Computed values

We ran r²SCAN+rVV10 on Ca2 I6 Na1 Tl1 (R3, no. 146) and found that its atomic volume is 40.7 Å^3/atom.
When Co2 Ni1 Ti2 (Cmcm, no. 63) is calculated with r²SCAN, the distance between the nearest titanium and cobalt atoms is 2.44 angstrom and the distance between the nearest titanium and nickel atoms is 2.51 angstrom.